formula	space group	system	measured	theory	remark	formation energy [eV per atom]
ZnLi2Ge2O6	P2, #3	-	-	MACE-MPA-0 (machine-learned potential)	-	-1.89
TiNiCdTe4	R3m, #160	nanosheet, 1 monolayer	-	SevenNet-0 (machine-learned potential)	doubtful: it includes the strain energy of another functional's geometry	-0.36
Li3TlTe3	Pm-3m	-	-	PET-MAD-S 1.6 (machine-learned potential)	-	-0.63
GeO2	P6422	-	GeO2 (phase not stated): formation enthalpy -131.7 kcal/mol (298 K)	SevenNet-l3i5 (machine-learned potential)	-	-1.56